| formula | theory | remark | grain boundary energy [J/m²] |
|---|---|---|---|
| hcp-Ti symmetric tilt GB, GB plane (11-23), tilt axis [1-100] | RPBE | the same calculation in r2SCAN missed its lab check; may depend on the cell's size; the boundary is a wide layer | 0.683 |
| asymmetric Σ3 (11-1)//(-1-15) tilt boundary about [1-10] in BCC Mo | DFT (PBEsol) | the same calculation in r2SCAN missed its lab check | 1.026 |
| Σ85 (11 7 0)[001] symmetric tilt grain boundary in bcc W | RPBE | the same calculation in r2SCAN missed its lab check | 2.422 |
| Σ15 (5-12)[11-2] symmetric tilt grain boundary in fcc Au | RPBE | the same calculation in r2SCAN missed its lab check | 0.336 |